DFT results

At the OFR2 level, CuIr2Mo in No. 123 shows a density of states within about 0.2 eV of the Fermi energy of 0.870 states/eV per atom and a mean magnitude of the group velocity on the Fermi surface of 4.991 10⁵ m/s.

According to M06-HF, Cu2ZnSiS2Se2 in Fmm2 has a theoretical energy gap of 7.53 eV.

At the DFT (r2SCAN) level, Cu2B2SSe3 in No. 5 shows a static k value of 9.8.

At the PET-MAD-S 1.6 (machine-learned potential) level, Ta3NbAs4P4 in P1 shows a G_VRH of 85.62 GPa, a Young's modulus (Voigt–Reuss–Hill average) of 211.4 GPa, a highest Γ-point phonon frequency of the simulation cell of 345.4 cm⁻¹, a formation energy referenced to the C2/m phases of NbAsP and TaAsP of 0.582 meV per atom, a Poisson's ratio νH in the Hill approximation of 0.234 and a longitudinal acoustic velocity (polycrystalline average) of 5.360 km/s.